{"compound": "half-Heusler LiAuSb", "system": "-1.5% uniaxial deformation along [110]", "method": "DFT-LDA", "density of states at the Fermi level [states/eV per atom]": 0.397, "mean Fermi velocity [10⁵ m/s]": 8.409, "energy relative to the unstrained cell [meV/atom]": 0.234, "uniaxial stress, positive in tension [GPa]": -0.173}